Simulation summary

Q: What does DFT (PBE) give for CrB-type YGe [Cmcm]?
A: The density of states within about 0.2 eV of the Fermi level is 0.503 states/eV per atom.

Q: What does DFT (PBEsol) give for orthorhombic LaCr2B6 [Immm]?
A: The density of states within about 0.2 eV of the Fermi level is 0.435 states/eV per atom.